Computed values

Q: What does DFT-r2SCAN give for missing O atom with F added, near the boundary of amorphous Al2O3 on amorphous In3GaZn2O8 (2.6 Å from interface 1 on the amorphous In3GaZn2O8 side) (remark: one site in one model; not checked against measurements)?
A: The Eb(F) at constant q = +1 (vs. free F atom, Eb > 0 means bound) is 5.49 eV.

Q: What does r²SCAN+rVV10 give for an M-phase (P21/c) ZrO2 (-111) film with 5 layers of metal ions and vacuum on both sides (with 5 adsorbed H2O per face in a 44 Å² surface unit cell) (remark: not checked against measurements; some molecules are loosely bound and turn easily; sensitive to the arrangement of H)?
A: The unsigned vacuum potential jump ΔV_vac between opposite faces is 0.00 eV and the Δ(E_vac − E_VBM) relative to the bare film (bulk VBM, mean of the two faces) is -1.40 eV.

Task: estimate the PBE0-D3(BJ)//ωB97X-D3(BJ) result for the reactant complex of the gas-phase abstraction Ir(acac)(CO)2 + H → Ir(CH3C(O)CHC(CH2)O)(CO)2 + H2 (doublet; acac: acetylacetonate) (remark: not checked against measurements).
Answer: enthalpy change from the free reactants at 298 K -112.9 kJ mol⁻¹

Q: What does r²SCAN ΔSCF on r²SCAN+rVV10 geometries give for an N atom (bonded to N, and to Si and Ti of the surface) of intact adsorbed N2O on bare C54-TiSi2(001) (coverage 0.64 per nm²) (remark: its lab check passed, but had no case like this; the thin slab distorts; the surface is metastable, as it has a lower form; at best metastable, as a reacted form is lower)?
A: The N 1s core-electron binding energy (CEBE) from EF on a scale anchored to one measured line is 397.38 eV.